Computed values

* SiHF₃(ads) → SiF₃(ads) + H(ads) on Si-terminated tetragonal MoSi₂(112): rev-vdW-DF2 breaking Si-H bond distance at the TS 1.63 Å, ν‡ (magnitude of the imaginary frequency, fixed slab) 134 cm^-1, Bader charge on the adsorbate in the transition state (net) -0.36 e, ΔZPE‡ (forward) -0.08 eV
* bond scission of adsorbed SiH₂ that gives SiH* and H* on molybdenum (110): rev-vdW-DF2 breaking Si-H bond distance at the TS 2.17 Å, ν‡ (magnitude of the imaginary frequency, fixed slab) 480 cm^-1, Bader charge on the adsorbate in the transition state (net) -0.49 e, ΔZPE‡ (forward) -0.05 eV